Within DFT-PBEsol, the band of the N-C stretch of CH3 bonded to N (mixed with the C-C stretch of CH3 bonded to C; one mode per cell) at the reacting site after the step (O)2Hf(NEtMe)2* + H2O → (O)2Hf(NEtMe)(OH)* + HNEtMe (earlier: Hf(NEtMe)4 binds at O-H and loses NEtMe as HNEtMe, then the grafted group loses NEtMe as HNEtMe to another O-H) on amorphous SiO2 with 4.1 OH per nm² (1.5 nm² cell) (remark: not checked against measurements; one small patch, and a learned potential made the glass; the product may have lower forms; rough, from few k-points) is found to have an infrared intensity (per cell, summed over both in-plane directions) of 380 km/mol.

The band of the wag of CH2 bonded to two Mo and O (one mode per cell) at the reacting site after the step OMe* → H2C=O* + H* (earlier: OMe is adsorbed alone) on pristine Mo(110) (1.1 nm² surface cell) was studied in rev-vdW-DF2 (remark: not checked against measurements; the product may have lower forms), where its infrared intensity (per cell, field normal to the surface) equals 0.2 km/mol.